DFT results

Calculations on a surface Al atom (bonded to 3 N; 2.1 Å below the adsorbate-free surface's top heavy atom) beside reacted GaMe3 (split into C2H6Ga (on Al and F) and CH3 (on Al)) on F/AlN(0001) at θ = 0.75 F per surface Al (coverage 1.00 per nm²) with r2SCAN+rVV10 (remark: the slab has an unscreened polarization field; other products may be lower) yield a shortest bond length Al-N of 1.82 Å and a longest bond length Al-N of 1.83 Å.